## vacuum-separated HfO2 (001) slab containing 6 cation planes and constructed from the tetragonal structure (space group P42/nmc), indexed with a = 3.6 Å, b = 3.6 Å, c = 5.2 Å, clean slab biaxially strained by -3%
one-shot HSE06 on r2SCAN+rVV10 orbitals and geometries results
remark: not checked against measurements
surface energy σ (mean of both faces, relative to the equally strained crystal): 1.23 J/m^2
formation energy from unstrained monoclinic (P21/c) bulk: 585.8 meV per cation
bulk energy difference ΔE (equally strained parent crystal minus unstrained monoclinic P21/c): 279.6 meV per cation

## Pca2_1 ZrO2 (001) slab in vacuum (12 cation layers), polar axis: c, supercell: 1×2, negative-to-positive face transfer: 1 O²⁻ per 53 Å²
PBEsol on r2SCAN+rVV10 geometries results
remark: not checked against measurements
surface energy σ (mean of both faces): 1.78 J/m^2
relative energy ΔE referenced to monoclinic P21/c bulk: 298.9 meV per cation
bulk energy difference ΔE, parent phase minus monoclinic (P21/c) phase: 52.3 meV per cation
vacuum level step across the film (positive-polarization side minus negative-polarization side): -0.26 eV

## Pca2_1 Hf0.5Zr0.5O2 (111) slab in vacuum (4 cation layers), Ps along c, interleaved Hf and Zr atomic layers, H⁺(ads) on the negative surface and OH⁻(ads) on the positive, 1 each per 45 Å² cell
one-shot HSE06 on r2SCAN+rVV10 orbitals and geometries results
remark: not checked against measurements
surface energy σ (mean of both faces, relative to the crystal and free H2O at 0 K): 0.94 J/m^2
energy above the monoclinic bulk (space group P21/c), with H2O referenced to the free molecule at 0 K: 400.7 meV per cation
bulk energy difference ΔE, parent phase minus monoclinic (P21/c) phase: 66.1 meV per cation
H2O adsorption energy per pair of charges placed on the faces, relative to the clean slab (negative if exothermic): -1.835 eV